Computed values

Crystal & System & Method & Remark & Result \\
\hline
alpha-cristobalite SiO2 (101) surface carrying 4.9 × 10¹⁴ single silanols/cm² & band of the O-H stretch of weakly hydrogen-bonded OH bonded to Si (one mode per cell) at the reacting site after the step O-H* + SiH3(NiPr2) → O-SiH3* + HNiPr2, computational cell 1.6 nm² in area & r2SCAN+rVV10 & the product may have lower forms & average interatomic distance in the bonds that stretch 0.964 angstrom; Cartesian force constant of the bonded pair projected onto the bond axis 49.2 eV/Å²; H···O hydrogen-bond length 2.46 angstrom \\
Si (001) (2×1 phase, H-capped elsewhere) & band of the symmetric As-H stretch of AsH2 bonded to Ge (one mode per cell) at the reacting site after the step AsH3(g) → AsH2* + H* (at the two atoms of one dimer (bare Ge and bare Ge)), computational cell 2.4 nm² in area & r2SCAN+rVV10 & the product may have lower forms & average interatomic distance in the bonds that stretch 1.523 angstrom; Cartesian force constant of the bonded pair projected onto the bond axis 16.7 eV/Å² \\
β-Si3N4(0001) with 6.0 NH2 and 6.0 NH per nm² & band of the Si-I stretch of I bonded to Si (mixed with the skeletal bend at SiH2 bonded to I and N; one mode per cell) at the reacting site after the step N-H* + SiH2I2 → N-SiH2I* + HI, 1.5 nm² cell & rev-vdW-DF2 & the product may have lower forms & average interatomic distance in the bonds that stretch 2.513 angstrom \\
hydroxylated α-Al2O3(0001), with 15.3 bridging OH per nm² & band of the symmetric Si-H stretch of SiH3 bonded to O (one mode per cell) at the reacting site after the step O-H* + SiH3(NSi2H6) → O-SiH3* + disilazane, 1.4 nm² cell & GGA-PBEsol & the product may have lower forms & average interatomic distance in the bonds that stretch 1.501 angstrom \\